Calculated properties

ordered In0.5Al0.5N in Pna2_1, uniaxially strained by +1% along [010] by MACE-MPA-0 (machine-learned potential) => strain-induced change in total energy 0.756 meV per atom, σ_uniaxial (tensile > 0) 1.845 GPa
TiNbSi4 in Pmma, (001) in-plane biaxial strain of -4.5% by PET-OMat-S (machine-learned potential) => strain-induced change in total energy 65.93 meV per atom, average in-plane stress (tensile positive) -16.91 GPa
MgCdZn4S6 in R3m, (11-20) in-plane biaxial strain of -0.5% by MACE-MPA-0 (machine-learned potential) => strain-induced change in total energy 0.370 meV per atom, average in-plane stress (tensile positive) -0.546 GPa
SnGeSb4Te8, two-dimensional (2D) nanosheet, uniaxially strained in-plane by -0.8%, normal to a shortest lattice vector by PET-OMat-S (machine-learned potential) => strain-induced change in total energy 0.228 meV per atom, σ_2D (uniaxial, tensile positive) -0.381 N/m
Co4NiSi10 in R-3m, ε_biax = -4.5% in the (10-10) plane, all other strains zero by PET-OMat-S (machine-learned potential) => strain-induced change in total energy 73.85 meV per atom, average in-plane stress (tensile positive) -21.71 GPa
CsCl-type LiAu in Pm-3m, +3% shear strain between [001] and [110] by CHGNet 0.3.0 (machine-learned potential) => strain-induced change in total energy 0.813 meV per atom, shear stress 0.539 GPa
ZrS2 in P-3m1, (0001) in-plane biaxial strain of -2.25% by PET-OMat-S+D3(BJ) (machine-learned potential) => strain-induced change in total energy 10.65 meV per atom, average in-plane stress (tensile positive) -3.728 GPa
ordered Mg0.5Zn0.5O in Pmmn, ε_biax = +2% in the (010) plane, all other strains zero by DFT (PBEsol) => strain-induced change in total energy 8.294 meV per atom, average in-plane stress (tensile positive) 6.953 GPa